Computed values

Y2Ru2Ga (Immm); vdW-DF3-opt1; E_f: -0.49 eV atom⁻¹
SnSi5 (I-4m2), under 4.5 GPa pressure; r2SCAN meta-GGA; lowest zone-center optical phonon frequency (negative if imaginary): 85.92 cm⁻¹; isotropic average of the lattice thermal conductivity tensor at 300 K: 50.34 W/m-K; phonon thermal conductivity perpendicular to the c-axis at 300 K: 58.39 W/m-K; κ_l,avg (300 K, no isotope scattering): 55.07 W/m-K
MgTa2Se6 (Imm2); r2SCAN-L; cell volume per atom: 25.1 Å³/atom
Cd2PbS2Se (P1); PET-OMAD-S (machine-learned potential); bulk modulus B: 31 GPa